First-principles data

uncoated AlN(10-10) substrate, ordered monolayer of the amine C12H27N (R-NH2 → RNH2*, R = dodecyl)
functional: rev-vdW-DF2
remark: this kind of calculation missed its lab check; at one density or more, protons moved, so the layer isn't quite the equation's product
optimal packing density among 2.59, 3.24 and 4.32 (lowest energy per molecule): 2.59 molecules/nm²